r²SCAN run on Ta3Ni4Si2 (Cmcm) finished: root-mean-square Fermi velocity = 1.56 10⁵ m/s, plasma frequency along a = 1.47 eV, plasma frequency along b = 1.55 eV, plasma frequency along c = 2.29 eV
r²SCAN run on Sr2BeTiO5 (Imma), (011) surface finished: surface energy = 1.09 J/m²
r²SCAN run on Sc2O3 (R-3m) finished: theoretical band gap = 4.92 eV; vs measured: Sc2O3 (Ia-3): band gap 5.9 eV (single crystal)
r²SCANh run on Lu12AuTa3O28 (P2) finished: volume = 12.6 Å³ per atom
r²SCAN run on Pt5Al3(111) (Cmmm) finished: work function = 4.79 eV
r²SCAN+rVV10 run on BaZn3O4 (P3121) finished: formation energy = -1.95 eV per atom
r²SCAN run on CaSmAlSiO6 (R3) finished: formation energy = -3.38 eV per atom
r²SCAN run on Mn2SnO6 (Pbcn) finished: largest atomic moment = 2.42 μB, magnetisation = 0.00 T, lead of parallel spins over the best other order = -23 meV per magnetic atom
r²SCAN run on WAs2O7 (P1), neutral O vacancy (V_O), μ_O at the O-rich limit finished: formation energy = 0.68 eV
DD-r²SCANH run on 4H-SiC (P63mc) finished: excess of the least direct gap over the band gap by DD-r2SCANH = 1.24 eV
r²SCAN run on PbTcO3(100) (Imma), on: cation finished: adsorption energy of CO on a metal or metalloid ion = -0.88 eV
r²SCAN run on Cr3Nb9S16 (P21), (001) surface finished: work function = 4.67 eV